{"formula": "RbCrF6", "sg": "R-3", "xc": "r²SCAN+U", "crystal density [g/cm³]": 3.49, "energy above the convex hull of competing phases [meV atom⁻¹]": -53}
{"formula": "CrPSe3", "sg": "Fdd2", "xc": "PBE", "crystal density [g/cm³]": 4.54, "energy above the convex hull of competing phases [meV atom⁻¹]": 17, "cohesive energy per atom [eV/atom]": 3.40}
{"formula": "Ti5MoSb2", "sg": "P-4m2", "xc": "r2SCAN", "crystal density [g/cm³]": 6.91, "energy above the convex hull of competing phases [meV atom⁻¹]": 32, "cohesive energy per atom [eV/atom]": 4.68, "density of states at the Fermi level [per eV per atom]": 0.78}
{"formula": "Li5SbS4", "sg": "R-3m", "xc": "r2SCAN", "crystal density [g/cm³]": 2.64, "energy above the convex hull of competing phases [meV atom⁻¹]": 48, "cohesive energy per atom [eV/atom]": 3.40}
{"formula": "Ag2ZrCl6", "sg": "P-31c", "xc": "r²SCAN+rVV10", "crystal density [g/cm³]": 3.92, "energy above the convex hull of competing phases [meV atom⁻¹]": 7, "cohesive energy per atom [eV/atom]": 3.74}
{"formula": "ordered Li4Sn0.5Si0.5", "sg": "P4/m", "xc": "PBEsol", "crystal density [g/cm³]": 2.05, "density of states at the Fermi level [per eV per atom]": 0.13}
{"formula": "La2RhCd", "sg": "Fm-3m", "xc": "r2SCAN", "crystal density [g/cm³]": 7.79, "energy above the convex hull of competing phases [meV atom⁻¹]": 154, "cohesive energy per atom [eV/atom]": 4.03, "density of states at the Fermi level [per eV per atom]": 0.66}
{"formula": "Cs2AgCuF5", "sg": "I4mm", "xc": "r2SCAN", "crystal density [g/cm³]": 5.21, "energy above the convex hull of competing phases [meV atom⁻¹]": 47, "cohesive energy per atom [eV/atom]": 3.59}
{"formula": "CaLaFeH5", "sg": "Imm2", "xc": "r2SCAN", "crystal density [g/cm³]": 4.34, "energy above the convex hull of competing phases [meV atom⁻¹]": 105, "cohesive energy per atom [eV/atom]": 3.31}
{"formula": "TlTa2Se4", "sg": "P3m1", "xc": "vdW-DF-cx", "crystal density [g/cm³]": 9.19, "energy above the convex hull of competing phases [meV atom⁻¹]": 17, "density of states at the Fermi level [per eV per atom]": 0.59}
{"formula": "Ca2DyPt7P3", "sg": "I-4m2", "xc": "r2SCAN", "crystal density [g/cm³]": 12.43, "energy above the convex hull of competing phases [meV atom⁻¹]": -61, "density of states at the Fermi level [per eV per atom]": 0.30}
{"formula": "SrAg2Sn2", "sg": "P4/nmm", "xc": "r2SCAN", "crystal density [g/cm³]": 7.04, "energy above the convex hull of competing phases [meV atom⁻¹]": 21, "cohesive energy per atom [eV/atom]": 3.17, "density of states at the Fermi level [per eV per atom]": 0.39}
{"formula": "Fe3Ni", "sg": "Pm-3m", "xc": "r2SCAN", "crystal density [g/cm³]": 8.08, "cohesive energy per atom [eV/atom]": 4.70, "density of states at the Fermi level [per eV per atom]": 0.768}
{"formula": "LiMn2Ti3O8", "sg": "R3m", "xc": "r2SCAN", "crystal density [g/cm³]": 4.16, "energy above the convex hull of competing phases [meV atom⁻¹]": 44, "cohesive energy per atom [eV/atom]": 6.01, "density of states at the Fermi level [per eV per atom]": 0.22}
{"formula": "CsLiS", "sg": "P213", "xc": "r2SCAN", "crystal density [g/cm³]": 3.52, "energy above the convex hull of competing phases [meV atom⁻¹]": 35, "cohesive energy per atom [eV/atom]": 3.08}
{"formula": "Eu6N3Br2F", "sg": "P-3m1", "xc": "r²SCAN+rVV10", "crystal density [g/cm³]": 7.74, "energy above the convex hull of competing phases [meV atom⁻¹]": 2, "cohesive energy per atom [eV/atom]": 4.59, "density of states at the Fermi level [per eV per atom]": 0.62}
{"formula": "CrVO3(OH)", "sg": "P21", "xc": "r²SCAN+U+rVV10", "crystal density [g/cm³]": 4.61}
{"formula": "Sm4MgNi2B6", "sg": "R-3m", "xc": "r2SCAN", "crystal density [g/cm³]": 6.80, "density of states at the Fermi level [per eV per atom]": 0.42}
{"formula": "MnV4O5", "sg": "P-1", "xc": "r²SCAN+U", "crystal density [g/cm³]": 5.51, "energy above the convex hull of competing phases [meV atom⁻¹]": 32}
{"formula": "Cs2HgO2", "sg": "I4/mmm", "xc": "r²SCAN+rVV10", "crystal density [g/cm³]": 6.04, "energy above the convex hull of competing phases [meV atom⁻¹]": -221, "cohesive energy per atom [eV/atom]": 2.80}
{"formula": "Ni2Si7P7", "sg": "C2", "xc": "PBE", "crystal density [g/cm³]": 3.06, "cohesive energy per atom [eV/atom]": 4.34, "density of states at the Fermi level [per eV per atom]": 0.30}
{"formula": "LiBaSrAlO4", "sg": "Cmc21", "xc": "PBE", "crystal density [g/cm³]": 4.59, "energy above the convex hull of competing phases [meV atom⁻¹]": 41, "cohesive energy per atom [eV/atom]": 5.27}
{"formula": "UNb3", "sg": "P4/mmm", "xc": "PBE", "crystal density [g/cm³]": 11.26, "cohesive energy per atom [eV/atom]": 6.59, "density of states at the Fermi level [per eV per atom]": 2.01}
{"formula": "K2Cr3SbO8", "sg": "C2/m", "xc": "r²SCAN+U", "crystal density [g/cm³]": 4.07, "energy above the convex hull of competing phases [meV atom⁻¹]": -16}